Calculated properties

compound	symmetry	case	method	density of states within about 0.4 eV of the Fermi level [states/eV per atom]
Pt3In8Ga	Pm-3m	platinum-site nickel (Ni_Pt), 1 of 6 replaced	LDA	0.351